Simulation summary

crystal & method & remark & migration barrier of the pair of substitutional Ni and a vacancy on Ag sites (along [001]) [eV] & migration barrier of the pair of substitutional Ni and a vacancy on Ag sites (along [1-30]) [eV] & migration barrier of the Ni interstitial or interstitialcy (along [001]) [eV] & migration barrier of the Ni interstitial or interstitialcy (along [1-30]) [eV] \\
\hline
grain boundary diffusion of Ni along the Σ5 (310)[001] symmetric tilt grain boundary in fcc Ag & RPBE & the same calculation in r2SCAN missed its lab check & 0.55 & 0.59 & 0.60 & 0.90 \\